DFT results

1. (1 0 0) AlCu<sub>3</sub>Pt<sub>4</sub> surface (space group C2/m), film thickness 5.9 Å: GGA-PBEsol density of states within about 0.2 eV of the Fermi level 0.505 states/eV per atom
2. tin monoarsenide (SnAs), slab model of the (10-10) surface, approx. thickness 10 Å, Au instead of the outermost As: TASK (remark: doubtful) density of states within about 0.2 eV of the Fermi level 0.221 states/eV per atom
3. (1 0 0) AlAu<sub>2</sub>BaGa surface (space group P4/nmm), film thickness 6.9 Å: HSE (remark: doubtful) density of states within about 0.2 eV of the Fermi level 0.483 states/eV per atom
4. vanadium metal (V) (space group Im-3m), (0001) facet, film thickness 10.6 Å: rev-vdW-DF2 density of states within about 0.2 eV of the Fermi level 1.561 states/eV per atom
5. DyTlSe2 (space group R-3m), (11-20) surface, 4.1 Å film: GGA-PBEsol density of states within about 0.2 eV of the Fermi level 1.789 states/eV per atom, spin polarisation near the Fermi level -98.38 %, largest spin moment on one atom 4.799 μB
6. (11-20) Mo<sub>3</sub>Ru<sub>5</sub> surface (space group P-6m2), film thickness 6.8 Å: r2SCAN+D3(BJ) density of states within about 0.2 eV of the Fermi level 1.113 states/eV per atom
7. YAu2Ga2 (space group P4/nmm), (100) surface, 10.6 Å film: GGA-PBEsol density of states within about 0.2 eV of the Fermi level 0.548 states/eV per atom
8. (1 0 1) MoRh<sub>3</sub>Zn<sub>2</sub> surface (space group P4/mmm), film thickness 8.2 Å: HSE density of states within about 0.2 eV of the Fermi level 0.482 states/eV per atom
9. (0 1 0) TiZn<sub>6</sub>Zr<sub>5</sub> surface (space group Cmmm), film thickness 13.8 Å: r²SCAN density of states within about 0.2 eV of the Fermi level 0.601 states/eV per atom
10. AlBaCu<sub>2</sub>, slab model of the (11-20) surface, slab thickness of about 13 Å, indexed in the ordered cell, Ba atoms nearest the surface replaced with Ca: GGA-PBEsol (remark: doubtful) density of states within about 0.2 eV of the Fermi level 0.728 states/eV per atom
11. Sc4NS (space group C2/m), (010) surface, 8.4 Å film: BEEF-vdW density of states within about 0.2 eV of the Fermi level 1.048 states/eV per atom
12. (10-10) Ga<sub>3</sub>RhSi<sub>2</sub>Y<sub>3</sub> surface (space group P-62m), film thickness 11.8 Å: GGA-PBEsol density of states within about 0.2 eV of the Fermi level 0.446 states/eV per atom
13. Au<sub>2</sub>Bi<sub>2</sub>Ge (space group P-1): GGA-PBEsol density of states within about 0.2 eV of the Fermi level 0.413 states/eV per atom
14. Ti2Rh6B (space group Fm-3m): HSE density of states within about 0.2 eV of the Fermi level 0.442 states/eV per atom
15. AuCu<sub>4</sub> (space group I4/m): GGA-PBEsol density of states within about 0.2 eV of the Fermi level 0.297 states/eV per atom, shear modulus (Hill average) 48.46 GPa, Young's modulus (Hill average) 132.8 GPa, elastic constant C11 224.3 GPa, elastic constant C12 131.6 GPa, elastic constant C13 154.1 GPa
16. CoIn<sub>2</sub>NiSb<sub>2</sub>, slab model of the (11-20) surface, roughly 9 Å in thickness, a {110} face of the cubic parent, outermost cobalt substituted with gold: HSE density of states within about 0.2 eV of the Fermi level 0.276 states/eV per atom
17. FeBi2 (space group I4/mcm), (101) surface, 4.4 Å film: HSE12 density of states within about 0.2 eV of the Fermi level 0.278 states/eV per atom, spin polarisation near the Fermi level 23.27 %
18. BaCuSr<sub>2</sub>, slab model of the (11-20) surface, thickness: approx. 9 Å, indexing: ordered cell: GGA-PBEsol density of states within about 0.2 eV of the Fermi level 1.390 states/eV per atom
19. (1 0 0) LiO<sub>6</sub>RuSr<sub>2</sub> surface (space group I4/m), film thickness 10.9 Å: r2SCAN+rVV10 density of states within about 0.2 eV of the Fermi level 0.330 states/eV per atom, spin polarisation near the Fermi level 99.98 %, largest spin moment on one atom 1.087 μB
20. (0 1 0) Ca<sub>2</sub>CdPt<sub>2</sub> surface (space group Immm), film thickness 11.6 Å: r2SCAN+SOC density of states within about 0.2 eV of the Fermi level 0.375 states/eV per atom
21. (0 1 0) ordered Sb<sub>2</sub>Se<sub>1.5</sub>Te<sub>1.5</sub> surface (space group Immm), film thickness 6.0 Å: HSE (remark: doubtful) density of states within about 0.2 eV of the Fermi level 0.591 states/eV per atom
22. TiVO4 (space group Pmma), (100) surface, 7.6 Å film: BEEF-vdW density of states within about 0.2 eV of the Fermi level 0.243 states/eV per atom, spin polarisation near the Fermi level 85.43 %, largest spin moment on one atom 1.407 μB
23. CSb<sub>2</sub>Ti<sub>4</sub>, slab model of the (001) surface, thickness: approx. 14 Å, indexing: ordered cell: optB88-vdW density of states within about 0.2 eV of the Fermi level 0.975 states/eV per atom
24. C<sub>2</sub>GeHf<sub>4</sub>P (space group P-6m2): rev-vdW-DF2 density of states within about 0.2 eV of the Fermi level 0.300 states/eV per atom
25. (0 1 0) Al<sub>3</sub>Y<sub>3</sub>Zn<sub>2</sub> surface (space group Cmcm), film thickness 10.5 Å: vdW-DF-cx density of states within about 0.2 eV of the Fermi level 0.586 states/eV per atom
26. S<sub>2</sub>SnTe<sub>2</sub>Zr (space group Pm), two-dimensional (2D) nanosheet, 2 monolayers: r2SCAN+D3(BJ) density of states within about 0.2 eV of the Fermi level 0.253 states/eV per atom
27. Cu<sub>3</sub>Ga<sub>2</sub>Hf<sub>2</sub>Ni (space group P3m1): r2SCAN+rVV10 density of states within about 0.2 eV of the Fermi level 0.397 states/eV per atom
28. GaPdSc, slab model of the (001) surface, approx. thickness 8 Å, Si instead of the outermost Ga: r²SCAN density of states within about 0.2 eV of the Fermi level 0.494 states/eV per atom
29. Ta3Mo, (100) film, about 9 Å thick ({110} on the underlying cubic axes): HSE density of states within about 0.2 eV of the Fermi level 0.708 states/eV per atom
30. (1 0 0) Ir<sub>4</sub>Ni surface (space group I4/m), film thickness 11.9 Å: HSE density of states within about 0.2 eV of the Fermi level 0.811 states/eV per atom
31. LaBi3, (100) film, about 9 Å thick ({110} on the underlying tetragonal axes), with Pb for the outermost Bi: r²SCAN (remark: doubtful) density of states within about 0.2 eV of the Fermi level 0.599 states/eV per atom
32. NbPd3Zn2 (space group P4/mmm), (110) surface, 8.0 Å film: optPBE-vdW density of states within about 0.2 eV of the Fermi level 0.596 states/eV per atom